At the PBEsol level, vacancy-mediated vanadium diffusion on the iridium sublattice in Ir (path: the lowest for long-range travel) shows a diffusion energy barrier of 2.64 eV.
At the r2SCAN level, Co migration by the vacancy mechanism in Ti2CN (I41/amd) (an ordered alloy, on Ti's site, paired with a vacancy of Ti) (remark: not checked against measurements; activation energies built on it missed their lab check) shows an Em (3D) of 3.57 eV and a highest saddle-point energy for solute jumps, relative to the most stable solute–vacancy pair of 1.96 eV.
At the r2SCAN level, migration of the copper interstitial in Si (path: the lowest for long-range travel, charge +1) shows a diffusion energy barrier of 0.06 eV.
According to r2SCAN, diffusion of the Al self-interstitial along the coincidence interface of CoAl(110) with Si-terminated 3C-SiC(111) (8:11 surface unit cells, twist angle 12.4°, in-plane strain in SiC of 3.1% and -3.3%) (remark: this method missed its lab check; an idealized interface; metastable, as the host can rebuild around the defect; the host has moments that may be an artifact; not relaxed in its magnetic state; the interface was relaxed in a higher electronic state) has an energy barrier to migration along [1-10] of 1.76 eV.
According to r2SCAN, migration of the nitrogen interstitial in ferroelectric orthorhombic HfO2 (path: the lowest for long-range travel along one line, charge -3) (remark: depends on the cell's size; not checked against measurements) has a diffusion energy barrier of 1.38 eV.
According to r2SCAN, an aluminum self-interstitial in Al8Mo3 (C2/m, No. 12) (angle between the a and c axes of 101°) (remark: this method missed its lab check on diffusion in compounds; the path runs obliquely to this direction) has a migration barrier along c of 1.25 eV and an activation enthalpy for diffusion parallel to c, ΔHf + ΔHm, at stoichiometry and 300 °C of 5.32 eV.
At the RPBE level, an aluminum self-interstitial in Os2Al3 (I4/mmm, No. 139) (remark: the same calculation in r2SCAN missed its lab check on diffusion in compounds; a lower path may exist; uses lower magnetic states in which it wasn't relaxed) shows a migration barrier along c of 1.87 eV and an activation enthalpy for diffusion parallel to c, ΔHf + ΔHm, at stoichiometry and 300 °C of 6.67 eV.
At the rev-vdW-DF2 level, diffusion of the Co vacancy along the coincidence interface of Si-terminated CoSi2(111) with two sheets of graphene (cell matching 3:7, misorientation 10.9°, strain on graphene 0.1%/0.1%) (remark: the same calculation in r2SCAN missed its lab check; an idealized interface; the saddle's electronic state is unsure) shows an energy barrier to migration along [-101] of 1.65 eV, an energy barrier to migration along [1-21] of 1.65 eV, a migration barrier along the easiest direction, referenced to bulk of -0.75 eV and a migration barrier in the easiest direction minus the bulk's, plus the segregation energy of -1.04 eV.
According to PBEsol, migration of the cobalt interstitial in ordered Hf0.5Zr0.5O2 (Pc, No. 7) (an ordered alloy, path: the lowest for long-range travel along one line, charge 0) (remark: not checked against measurements) has a diffusion energy barrier of 1.67 eV.
According to HSE06, migration of the hydrogen interstitial in 4H-SiC (P63mc, No. 186) (path: the lowest for long-range travel within one plane, charge -1) (remark: not checked against measurements) has a diffusion energy barrier of 2.53 eV.
At the PBEsol on r²SCAN geometries level, Al migration by the vacancy mechanism in TiAl3 (I4/mmm) (self-diffusion) (remark: not checked against measurements; an upper bound; activation energies built on it missed their lab check) shows a migration barrier within the (001) plane of 0.73 eV and an Em (3D), upper bound of 1.17 eV.
According to r2SCAN, diffusion of the Mo self-interstitial along the coincidence interface of tetragonal MoSi2(110) with bcc Ta(110) (matched at 3:7 surface cells, rotated by 24.7°, Ta strained by 1.4% and -3.1%) (remark: this method missed its lab check; an idealized interface; metastable, as the host can rebuild around the defect; the defect's lowest form includes an antisite, and might come apart; may depend on the cell's width) has an energy barrier to migration along [-111] of 1.41 eV, an activation energy for in-plane migration normal to [-111] of 1.41 eV, a migration barrier along the easiest direction, referenced to bulk of 0.03 eV and a migration barrier in the easiest direction minus the bulk's, plus the segregation energy of -3.66 eV.
At the RPBE on r²SCAN geometries level, migration of the platinum interstitial in TaSi2 (P6222, No. 180) (remark: not checked against measurements) shows an activation energy for migration in the [100] direction of 1.67 eV, an Em (3D) of 1.90 eV and a formation energy of the highest transition state for Pt migration, referenced to bulk Pt of 4.20 eV.
According to PBEsol, the Al vacancy on the Al/Ni-terminated (211) surface of CsCl-type NiAl (ideal bulk-truncated surface) (remark: the same calculation in r2SCAN missed its lab check on pure metals' adatoms) has a migration energy barrier in the [01-1] direction of 1.18 eV and an activation energy for diffusion along [01-1] (formation + migration), stoichiometric crystal at 300 °C of 1.92 eV.
At the r2SCAN level, V_RuV_Si in RuSi (Pm-3m, No. 221) (remark: this method missed its lab check on diffusion in compounds) shows a diffusion energy barrier of 2.60 eV, an activation energy for diffusion (formation + migration), stoichiometric crystal at 300 °C of 3.82 eV and a migration barrier relative to the lowest metastable state along the path of 2.56 eV.
According to PBEsol, diffusion of the Ru vacancy along the coincidence interface of RuAl(110) with Ta-terminated WC-type TaN(0001) (6:10 surface unit cells, twist angle 24.7°, in-plane strain in TaN of 1.6% and -0.5%) (remark: the same calculation in r2SCAN missed its lab check; an idealized interface) has an energy barrier to migration along [001] of 2.12 eV, an energy barrier to migration along [1-10] of 2.12 eV, a migration barrier along the easiest direction, referenced to bulk of -0.07 eV and a migration barrier in the easiest direction minus the bulk's, plus the segregation energy of -0.38 eV.